formula & system & method & remark & energy of the molecular precursor state relative to the gas-phase molecule plus the empty glass [eV] \\
\hline
hydrogenated a-SiC containing 42 atom % H (Si$_{40}$C$_{44}$H$_{60}$ supercell) & reaction Si-Si + CH3OH → Si-OCH3 + H-Si of one molecule with one Si-Si bond, one 2.39 Å Si–Si bond picked for a low transition state, attacked Si bonded to 2 C and 2 Si, leaving Si bonded to 1 H, 2 C and 1 Si at 98°, 116° and 116° to the bond & r2SCAN+rVV10 & not checked against measurements; the glass is a bond-switching model & 0.17 \\